Q: What does GGA-PBE give for orthorhombic InAgCoSb (space group Pmn2₁)?
A: The magnetic moment is 0.14 μB/atom.

Task: estimate the GGA-PBE result for MnS (space group P63/mmc) (+1.12% shear strain between [1-100] and [0001]).
Answer: magnetic moment 0.00 μB/atom

Q: What does HSEsol give for rhombohedral IrCdSr₃O₆ (space group R-3c)?
A: The magnetic moment is 0.09 μB/atom.

Task: estimate the GGA-PBEsol result for Fe15Co (space group Pm-3m) (+1% uniaxial strain along [001]).
Answer: magnetic moment 2.23 μB/atom

Q: What does RPBE give for orthorhombic FeSb (space group Cmcm)?
A: The magnetic moment is 0.00 μB/atom.

Task: estimate the GGA-PBEsol result for hcp Co (+2.4% biaxial strain in the (0001) plane).
Answer: magnetic moment 1.60 μB/atom
As measured, unstrained Co (P63/mmc) has a saturation moment per atom of 1.72 μB (bulk).

Q: What does r2SCAN meta-GGA give for Mn3GaN (space group Pm-3m) (spins ferromagnetic)?
A: The magnetic moment is 1.57 μB/atom.

Task: estimate the revPBE result for hexagonal Mn₂Sr₃Ba₃N₆ (space group P-6) (+3% biaxial strain in the (0001) plane).
Answer: magnetic moment 0.15 μB/atom

Task: estimate the HSEsol result for SnReS2Se2 (space group Cm).
Answer: magnetic moment 0.26 μB/atom

Task: estimate the GGA-PBE result for WVSe2Te2 (space group P3m1) (on the lattice of WMoSe2Te2).
Answer: magnetic moment 0.15 μB/atom

Q: What does HSEsol give for tetragonal AlFeLa₂O₆ (space group P4/mmm) (remark: doubtful)?
A: The magnetic moment is 0.19 μB/atom.

Task: estimate the GGA-PBEsol result for rhombohedral NiCO₃ (space group R-3c) (spins alternating (10-10) planes).
Answer: magnetic moment 0.00 μB/atom

Task: estimate the revTPSS result for orthorhombic VWO₄ (space group Cmmm).
Answer: magnetic moment 0.36 μB/atom

Task: estimate the r2SCAN meta-GGA result for monoclinic Mn₃FeTe₄ (space group C2/m).
Answer: magnetic moment 0.12 μB/atom

Task: estimate the GGA-PBE result for tetragonal VTiPb₂O₆ (space group P4/mmm).
Answer: magnetic moment 0.10 μB/atom

Q: What does PBE+U give for monoclinic CuGd₂O₄ (space group P2₁/c)?
A: The magnetic moment is 0.00 μB/atom.

Task: estimate the GGA-PBEsol result for tetragonal MnTe (space group I-4m2) (at 6 GPa).
Answer: magnetic moment 0.00 μB/atom

Task: estimate the r2SCAN meta-GGA result for tetragonal FeCdO₂ (space group P4/mmm).
Answer: magnetic moment 0.92 μB/atom

Task: estimate the GGA-PBE result for CaCu5-type Ni₅La (space group P6/mmm).
Answer: magnetic moment 0.24 μB/atom

Q: What does r2SCAN meta-GGA give for Sr5Mn4CO13 (space group Pm)?
A: The magnetic moment is 0.70 μB/atom.

Q: What does GGA-PBEsol give for orthorhombic Co₅Ir₃ (space group Fmm2) (-1.2% biaxial strain in the (100) plane) (remark: doubtful)?
A: The magnetic moment is 0.96 μB/atom.

Task: estimate the SCAN result for cubic FeCo₃ (space group Pm-3m).
Answer: magnetic moment 2.04 μB/atom

Q: What does GGA-PBE give for monoclinic Au₃Pd₂Pt₂Rh (space group P2/m) (-1% biaxial strain in the (001) plane) (remark: doubtful: the k-mesh, or the interpolation on it, may be too coarse)?
A: The magnetic moment is 0.11 μB/atom.

Q: What does GGA-PBEsol give for hexagonal VTaBe₂P₂ (space group P-6m2)?
A: The magnetic moment is 0.13 μB/atom.